{"formula": "Y4FeGe8", "sg": "Pmm2", "case": "neutral Ge interstitial, 26-atom cell, from the pure elements", "xc": "r²SCAN+rVV10", "remark": "doubtful: it includes the strain energy of another functional's geometry", "E_f [eV]": 0.64}
{"formula": "AuCu3", "sg": "P63/mmc", "case": "neutral Au vacancy, 24-atom cell, Au-rich", "xc": "GGA-PBEsol", "remark": "doubtful", "E_f [eV]": 1.69}
{"formula": "Si3Ge2Sn", "sg": "Pm", "case": "neutral Sn vacancy (next to 1 Ge and 3 Si), 24-atom cell, from the pure elements", "xc": "DFT-LDA", "remark": "doubtful: it includes the strain energy of another functional's geometry", "E_f [eV]": 1.56}
{"formula": "trigonal AlGa5N2As4", "sg": "P3m1", "case": "neutral Ga_As (site 3 of 4), 48-atom cell, chemical potentials of the pure elements", "xc": "PET-MAD-S 1.6 (machine-learned potential)", "E_f [eV]": 1.88}
{"formula": "Ta5VCN5", "sg": "P3m1", "case": "neutral C vacancy, 48-atom cell, from the pure elements", "xc": "GGA-PBEsol", "E_f [eV]": 2.04}
{"formula": "tetragonal ScNbSi (scandium niobium silicide)", "sg": "I4/mmm", "case": "neutral V_Si, 30-atom cell, chemical potentials of the pure elements", "xc": "r²SCAN+rVV10", "remark": "doubtful: it includes the strain energy of another functional's geometry", "E_f [eV]": 3.22}
{"formula": "trigonal Sc6WSb2 (scandium tungsten antimonide)", "sg": "P31m", "case": "neutral V_Sc (11-fold site), 27-atom cell, chemical potentials of the pure elements", "xc": "r²SCAN+D3(BJ)-ATM", "E_f [eV]": 2.77}
{"formula": "triclinic SnSi5C2Ge4", "sg": "P1", "case": "neutral V_Si (site 4 of 5), 24-atom cell, chemical potentials of the pure elements", "xc": "r²SCAN", "E_f [eV]": -0.29}